{"formula": "TaAl", "sg": "Cmmm", "xc": "DFT-r2SCAN", "atomic volume [A^3/atom]": 16.6}
{"formula": "Ca5AsP7", "sg": "Cm", "xc": "DFT-PBEsol", "remark": "doubtful", "average electronic part of the relative permittivity": 10.41, "orientationally averaged refractive index in the long-wavelength limit": 3.226}